monoclinic WTi3O8 (space group Cm), biaxial ε_∥ = -0.8%, (001) plane
functional: GGA-PBEsol
near-Fermi-level density of states (DOS, window half-width ≈ 0.4 eV): 0.222 states/eV per atom
elastic strain energy: 1.650 meV per atom
mean biaxial stress (tension positive): -2.795 GPa

monoclinic HfTi2SiO8 (space group C2/m)
functional: SevenNet-0+D3(BJ) (machine-learned potential)
remark: without LO-TO splitting
top zone-centre optical mode: 808 cm^-1

Zr3Ge3N8 (space group R3), -2% biaxial strain in the (0001) plane
functional: r²SCAN
cell volume per atom: 12.4 A^3/atom

orthorhombic Cd2HgF6 (space group Immm), biaxial ε_∥ = +2%, (100) plane
functional: SevenNet-l3i5 (machine-learned potential)
elastic strain energy: 3.395 meV per atom
mean biaxial stress (tension positive): 1.879 GPa